Computed values

Task: estimate the HSE06 result for the P–P complex (P_Si–P_Si) in alpha-quartz SiO2 (charge +1, spin 1/2, about C1 symmetry, nucleus: O with 1 P at 1.60 Å and 1 Si at 1.64 Å, 1.6 Å from the atom with the most spin) (remark: this charge is never the stable one).
Answer: ¹⁷O principal hyperfine coupling constant (smallest in magnitude) -77.6 MHz, principal component of A(¹⁷O) with the second-largest magnitude -79.6 MHz, ¹⁷O HFC principal value Aii (greatest in magnitude) -157 MHz and A_iso^core(¹⁷O) 19.6 MHz

Q: What does HSE06 give for the Al–vacancy complex (Al_Hf–V_O) in monoclinic HfO2 (space group P21/c, No. 14) (charge 0, spin 1/2, on the O site with 3 Hf at a mean 2.08 Å, about C1 symmetry, nucleus: O with 1 Al at 1.91 Å and 2 Hf at 2.03 to 2.05 Å, 3.69 Å from the atom with the most spin)?
A: The ¹⁷O principal hyperfine coupling constant (smallest in magnitude) is -12.6 MHz, the principal component of A(¹⁷O) with the second-largest magnitude is -12.7 MHz, the ¹⁷O HFC principal value Aii (greatest in magnitude) is -20.6 MHz and the A_iso^core(¹⁷O) is 1.80 MHz.

Task: estimate the HSE06 result for the Si–vacancy complex (Si_Al–V_Al) in α-Al2O3 (space group R-3c, No. 167) (charge +1, spin 3/2, about C3 symmetry, nucleus: O with 4 Al at 1.85 to 2.03 Å, 2.74 Å from the atom with the most spin, mean of 3 alike) (remark: the ground state is unsure).
Answer: ¹⁷O principal hyperfine coupling constant (smallest in magnitude) 0.03 MHz, principal component of A(¹⁷O) with the second-largest magnitude 0.55 MHz, ¹⁷O HFC principal value Aii (greatest in magnitude) -3.25 MHz and A_iso^core(¹⁷O) 0.99 MHz